Computed values

* Pb3Zn2CdS3Se3 (Cm): HSE calculated band gap 1.7 eV
* Mg3Hg2S5 (I-4m2): PET-MAD-S 1.6 (machine-learned potential) bulk modulus 57 GPa
* Co4PtPd3 (R3m, #160): r²SCAN density of states within about 0.2 eV of the Fermi level 0.875 states/eV per atom, spin polarisation near the Fermi level -63.71 %, largest spin moment on one atom 2.084 μB
* GePbC (Ima2, #46), under 9 GPa: SevenNet-l3i5 (machine-learned potential) volume 17 Å³ per atom
* In2AsSb (P4/nmm), started as P4/nmm: RPA@r2SCAN formation energy 0.0 eV per atom
* BaLuCuFeO5 (P4mm, #99): r2SCAN+rVV10 (remark: not the ground state) density of states within about 0.2 eV of the Fermi level 0.111 states/eV per atom, spin polarisation near the Fermi level 33.16 %, largest spin moment on one atom 3.992 μB
* SrMg2PbGe (I4mm, #107): r²SCAN (remark: doubtful: the average over energy may be far from the value at the Fermi level itself, and can even change the other way) density of states within about 0.4 eV of the Fermi level 0.322 states/eV per atom
* H8N2ClF (F-43m, #216): BEEF-vdW volume 9 Å³ per atom
* alpha-SnO (P4/nmm), -1.2% uniaxial strain along [110]: rSCAN density of states within about 0.2 eV of the Fermi level 0.034 states/eV per atom
* antifluorite Mg2Si, under uniaxial strain of +0.8% in the [111] direction: PET-MAD-S 1.6 (machine-learned potential) lowest optical phonon at the zone centre (negative if imaginary) 266.9 cm⁻¹
* Sr3Sc2O6 (I4/mmm, #139), +2.25% [100]/[001] shear strain: rigid-ion Morse (force field) energy relative to the unstrained cell 0.810 meV/atom, shear stress 0.745 GPa
* Cs2Hg2Te3 (C2/m, #12): r²SCAN calculated band gap 0.3 eV
* PtSTe (F-43m, #216): HSE calculated band gap 1.1 eV
* 1T-SnSe2 (P-3m1), +1.5% biaxial strain in the (10-10) plane, other dimensions held: MS-PBEl hole mass (harmonic mean over directions) 0.465 m_e
* Rb3CoH6 (Fm-3m, #225), under 3 GPa: r²SCAN volume 14 Å³ per atom
* Ag2ScAlO4 (P2/m, #10): SCAN (remark: doubtful: it includes the strain energy of another functional's geometry) formation energy -2.4 eV per atom
* YScS (P4/nmm, #129): SG4 lowest optical phonon at the zone centre (negative if imaginary) 139.4 cm⁻¹
* YCu2As2Te2O4 (I4/mmm): SevenNet-l3i5 (machine-learned potential) (remark: doubtful: it includes the strain energy of another functional's geometry) formation energy -1.2 eV per atom
* AgCuAl2S4 (I-42m, #121), +0.5% equibiaxial strain in (001): SevenNet-l3i5 (machine-learned potential) energy relative to the unstrained cell 0.247 meV/atom, mean in-plane stress, positive in tension 0.391 GPa
* NbMn8Fe3 (P3m1, #156): SevenNet-0 (machine-learned potential) volume 12 Å³ per atom
* CaInGaTe4 (I-4): GGA-PBEsol density 5.442 g/cm³, mean distance to the nearest neighbour 2.734 Å, lattice constant a 7.265 Å, lattice constant c 8.500 Å, mean distance from the Ca site to its 4 nearest neighbours 3.283 Å
* C4H2N4S4 (C2/c, #15): rVV10 electron effective mass 3.10 electron masses
* KNi2Se2 (I4/mmm, #139): HSE (remark: doubtful: it relaxed to a cell whose proportions differ from the given one's by over 8%) density of states within about 0.2 eV of the Fermi level 0.632 states/eV per atom
* Zn8SeTe7 (Pmm2, #25), +1.2% [100]/[001] shear strain: HSE calculated smallest direct gap 1.965 eV, median energy of the optical transitions 5.436 eV